Calculated properties

We ran PBE on Fe5Co2PdNi2 in P4/mmm (ε_[001] = -1.5%, uniaxial) and found that its theoretical bandgap energy is 0.0 eV.

When NiPS4 in C2/m is calculated with HSE06, the theoretical bandgap energy is 0.0 eV.

We ran r2SCAN on TiPd2Cd in P4/mmm and found that its theoretical bandgap energy is 0.0 eV.

When NaCaAsO4 in Pnma (+4.5% (001) biaxial strain, out-of-plane dimension fixed) is calculated with B3LYP, the theoretical bandgap energy is 5.4 eV.

When orthorhombic perovskite strontium zirconium oxide in Pnma (ε_biax = +0.75% in the (001) plane) is calculated with HSE06@PBE, the theoretical bandgap energy is 5.7 eV.

When Al2Ge4O11 in P-1 is calculated with PBE0@PBE, the theoretical bandgap energy is 5.0 eV.

When GdGa3O6 in Cm (keeping the InGa3O6 lattice) is calculated with HSEsol, the theoretical bandgap energy is 3.6 eV.

When Ag2CuClBr2 in P3m1 is calculated with PW91 (remark: doubtful: the gap is so narrow that the bands may be crossed or inverted), the theoretical bandgap energy is 0.0 eV.

When WMoN in I41md (-1% uniaxial strain along [110]) is calculated with LAK, the theoretical bandgap energy is 0.0 eV.

When RuNiPt2 in P4/mmm (keeping the RuNiCu2 lattice) is calculated with LDA, the theoretical bandgap energy is 0.0 eV.

When TaNbGe in P3m1 is calculated with SCAN, the theoretical bandgap energy is 0.0 eV.

We ran PBE on W2Al in P42/mnm (+1% biaxial strain in the (110) plane, other dimensions held) and found that its theoretical bandgap energy is 0.0 eV.

We ran PBE on TiWSn4 in Fdd2 (ε_biax = +3% in the (001) plane) and found that its theoretical bandgap energy is 0.0 eV.

When IrMn in P4/mmm (uniaxial ε_[110] = +3%, ε_⊥ = 0) is calculated with LDA, the theoretical bandgap energy is 0.0 eV.

When Al3BP2As2 in Pmm2 is calculated with HSE06, the theoretical bandgap energy is 1.4 eV.

When copper indium oxide in I4mm (P = 8 GPa) is calculated with r2SCAN+D3(BJ), the theoretical bandgap energy is 0.0 eV.